PBE+D3(BJ) predicts that monoclinic hafnium(IV) chloride (space group P2/c, monoclinic) (-0.5% [001] uniaxial strain) has a longest Cl bond length in the first coordination shell of 2.648 Å and an average strain perpendicular to the loading direction of 0.136 %.
PBE+D3(BJ) predicts that triclinic YTaBr$_7$Cl (space group P1, triclinic) has a longest Cl bond length in the first coordination shell of 2.405 Å.
DFT-PBE gives CsO3Cl (space group Pmn21) a longest Cl bond length in the first coordination shell of 1.511 Å.
PBE+D3(BJ) predicts that monoclinic Ag$_2$H$_2$PCl (space group Pm, monoclinic) (+0.5% (100) biaxial strain) has a longest Cl bond length in the first coordination shell of 1.400 Å.
DFT-PBEsol predicts that orthorhombic cesium strontium chloride (space group Cmcm, orthorhombic) (-0.75% (100) biaxial strain) has a longest Cl bond length in the first coordination shell of 2.891 Å and a relative change in the (100) interplanar spacing of 0.513 %.
PBE+D3(BJ) gives Hf2Br3Cl3 (space group Cm) (+2% biaxial strain in the (001) plane) a longest Cl bond length in the first coordination shell of 2.571 Å and a relative change in the (001) interplanar spacing of -0.953 %.
DFT-PBEsol predicts that orthorhombic Cs$_2$Pb$_2$Cl$_3$Br$_3$ (space group Pmmm, orthorhombic) has a longest Cl bond length in the first coordination shell of 2.795 Å.
DFT-PBEsol predicts that Cs2SnGeBr3Cl3 (space group Pmmm) (-1.5% biaxial strain in the (001) plane) has a longest Cl bond length in the first coordination shell of 2.773 Å and a relative change in the (001) interplanar spacing of 0.541 %.
PBE+D3(BJ) gives monoclinic zirconium chloride (space group P2/c, monoclinic) (+0.75% (010) biaxial strain) a longest Cl bond length in the first coordination shell of 2.677 Å and a relative change in the (010) interplanar spacing of -0.535 %.
PBE+D3(BJ) predicts that monoclinic GeSiAs$_2$Cl$_2$ (space group C2, monoclinic) (+0.75% (001) biaxial strain) has a longest Cl bond length in the first coordination shell of 2.093 Å and a relative change in the (001) interplanar spacing of -0.887 %.
DFT-PBEsol gives CsAuBr2Cl (space group Cm, monoclinic) (at 1 GPa) a longest Cl bond length in the first coordination shell of 2.366 Å and a volumetric strain of -4.812 %.
DFT-PBEsol gives cotunnite (PbCl2) (space group Pnma) (+1.6% uniaxial strain along [100]) a longest Cl bond length in the first coordination shell of 3.104 Å and an average strain perpendicular to the loading direction of -0.450 %.